Computed values

r2SCAN predicts that La3Cu2In3 (C2/m) has a V_zz(Cu) of 6.19 ×10²¹ V/m², an asymmetry parameter of the electric field gradient at Cu of 0.27, a Cu NQCC (absolute value) of 32.9 MHz and a highest zero-field quadrupole resonance frequency of the Cu nuclei of 16.7 MHz.